Simulation summary

1. ordered Hg0.375Cd0.625S0.875Se0.125 (P3m1): DFT-HSE06 mean electron mass 0.12 m_e
2. Li2HCl (R-3m), (0001) in-plane biaxial strain of +2%: DFT-PBEsol lowest optical phonon at the zone centre (negative if imaginary) 216.4 cm⁻¹